Within HSE06, TiV2CN2 (P-3m1) is found to have a calculated band gap of 0.00 eV.